DFT results

tetragonal AlPt2SbZr2 (I-42d, tetragonal) | r2SCAN meta-GGA | Raman shift Δν̃ of the most intense peak: 214 cm^-1 | strongest Raman peak area as % of total spectral area: 26 | Raman efficiency (strongest line): 2700 ×10⁻⁹ per cm per sr | summed Raman efficiency ΣS_i (all peaks): 10000 ×10⁻⁹ per cm per sr | average electronic permittivity εel: 15.83
rhombohedral copper(I) nitrate (R-3c, rhombohedral) | r2SCAN meta-GGA | 1D u_rms(Cu) at 0 K: 0.052 angstrom | 1D u_rms(N) at 0 K: 0.056 angstrom | 1D u_rms(O) at 0 K: 0.066 angstrom
tetragonal americium arsenate (I41/a, tetragonal), at 600 K | r2SCAN meta-GGA | lattice thermal conductivity along the a axis within a single 100 nm grain: 2.7 W/mK | lattice contribution to the thermal conductivity along b within one grain of size 100 nm: 2.7 W/mK | grain-interior phonon thermal conductivity parallel to c at 100 nm grain size: 2.1 W/mK
trigonal HfLaO6Sb (P312, trigonal) | r2SCAN meta-GGA | stiffness coefficient c11: 263 GPa | stiffness coefficient c12: 130 GPa | stiffness coefficient c13: 95.0 GPa | stiffness coefficient c33: 154 GPa | stiffness coefficient c44: 57.6 GPa | stiffness coefficient c15: 19.7 GPa
BaMg2BiSb (P3m1) | r²SCAN+rVV10 | specific isochoric heat capacity cv at T = 298 K: 0.231 J/(g K)
tetragonal thorium oxysulfide (P4/nmm, tetragonal), at 300 K | r2SCAN meta-GGA | median mean free path of heat-carrying phonons: 42 nm | median group velocity vg of the heat carriers: 2.6 km s⁻¹ | median relaxation time of heat-carrying phonons: 17 ps
triclinic Li2O6PaW (P-1, triclinic) | r2SCAN meta-GGA | average on-site harmonic force constant for lithium: 58 N/m | average on-site harmonic force constant for protactinium: 374 N/m | average on-site harmonic force constant for tungsten: 476 N/m | average on-site harmonic force constant for oxygen: 159 N/m
trigonal H4Mg3O9Si2 (P31m, trigonal) | r²SCAN+rVV10 (remark: without LO-TO splitting) | highest-frequency Γ mode without LO–TO splitting: 3850 cm^-1